Computed values

FeCoB2 (space group Amm2) / DFT (PBE) / ν_H: 0.291 / polycrystalline longitudinal sound velocity: 8.297 km s⁻¹ / transverse acoustic velocity v_T in polycrystalline form: 4.504 km s⁻¹ / Debye temperature Θ_D from the average sound velocity: 752.1 K
ordered GeSe0.5Te0.5 (space group No. 8), neutral point defect Se_Te (site 1 of 3), 36-atom cell, from the pure elements / r2SCAN meta-GGA / E_f: -0.31 eV